Ti2Si (#140), (312) surface by r2SCAN meta-GGA → E_surf 2.35 J/m2
Ti2O3 (Immm), double counting: following, bands: r2scan, kelvin: 600 by r2SCAN+DMFT at 600 K → fractional character of one magnetic ion type at the poorer band-gap edge from DMFT 0.00 %